Calculated properties

initially bare Mo(110), then modified (added F: 1.2 per nm²), recoil ejection of MoF from the surface, kick along the outward normal to the group MoF as a whole with ligands that it shared with its neighbours, which has 10 Mo-Mo and 2 F-Mo bonds to the surface and whose Mo lies 1.48 Å below the highest atom, 0.84 nm² cell at 0 K, one trajectory after a recoil of 9.008 eV / r²SCAN molecular dynamics / rise of the MoF (at 144.28 fs): 3.53 Å / rise of the MoF (at 185.59 fs): 4.01 Å / rise of the MoF (at 240.6 fs): 4.51 Å